formula	system	method	remark	result
freestanding (100)-oriented tetragonal HfO2 (P42/nmc) thin film with a thickness of 8 cation layers	indexed on a 3.6 × 3.6 × 5.2 Å cell, with 3 × (O replaced by 2 F) on each face per 37 Å² cell	PBEsol on r²SCAN+rVV10 geometries	not checked against measurements; it may have no barrier to the lower form; only metastable	γ_surf (mean of both faces, relative to the crystal and free HF and H2O at 0 K) -0.73 J/m^2; relative energy ΔE with the bulk m-phase (P21/c) and isolated HF and H2O at 0 K as reference states -74.9 meV per cation; abs. face-to-face vacuum-level offset 0.16 eV
a free-standing (100) film of 6 cation layers cut from polar orthorhombic (Pca21) ZrO2	polar axis c, at -1.5% biaxial strain, bare	HSE06 on r²SCAN+rVV10 geometries	not checked against measurements	γ_surf (mean of both faces, relative to the equally strained crystal) 1.39 J/m^2; relative energy (unstrained monoclinic P21/c bulk taken as zero) 442.2 meV per cation; ΔE_bulk of the parent crystal at the same strain vs. the strain-free m-phase (P21/c) 81.8 meV per cation; abs. face-to-face vacuum-level offset 0.00 eV
free-standing (-101) slab of monoclinic (P21/c) Hf0.5Zr0.5O2 with 8 cation layers	Hf and Zr in alternate planes, with 3 HF taken up on each face per 35 Å² cell	r²SCAN+rVV10	not checked against measurements	γ_surf (mean of both faces, relative to the crystal and free HF at 0 K) -0.94 J/m^2; E_rel w.r.t. monoclinic P21/c bulk and HF(g) at 0 K -257.4 meV per cation; E_ads per HF on the clean slab (negative if exothermic) -1.945 eV